clean (110) facet of Mo, reaction MoO2Cl2 → MoO2Cl* + Cl* at a full inhibitor layer of 3-hexyne (bound by hexyne → C6H9* + ½ H2; 3.3 per nm²), less one molecule per cell,, lateral cell area: 1.54 nm²; r2SCAN+rVV10 (remark: an unconfirmed saddle); TS Mo···Cl distance, shorter reacting contact: 2.94 Å; longer of the two reacting Mo-Cl distances at the TS: 3.02 Å; reacting Mo–Mo distance in the transition state: 2.71 Å
gas-phase ion-pair formation e⁻ + GeH(OMe)2 → GeH(OMe)⁻ + OCH3⁺ (rearranged) + e⁻; PBE0-D3(BJ)//ωB97X-D3(BJ) (remark: not checked against measurements); reaction threshold energy from thermochemistry at 0 K: 8.75 eV
N,N'-dimethylacetamidinate adsorbates on the Al/Ni-terminated NiAl(110) surface, 1.64 nm² cell, Me-amd: N,N'-dimethylacetamidinate; r2SCAN+rVV10//rev-vdW-DF2 (remark: not checked against measurements; a forced packing, past saturation); adsorbate formation energy, averaged over all adsorbates at 4.3/nm², with respect to CH4(g), NH3(g) and H2(g): 4.52 eV
gaseous SiCl3(OCH2CF3), name: trichloro(2,2,2-trifluoroethoxy)silane; binary-encounter-Bethe (BEB) theory on Hartree-Fock orbitals with an ωB97M-V threshold (remark: not checked against measurements); peak total electron-impact ionisation cross-section: 17.6 Å²; electron energy at the ionization cross section maximum: 90 eV